First-principles data

monoclinic Cr2NbTaB4 [Cm]; r2SCAN; average distance between Nb and its 7 nearest neighbours: 2.345 angstrom; average distance between Ta and its 7 nearest neighbours: 2.344 angstrom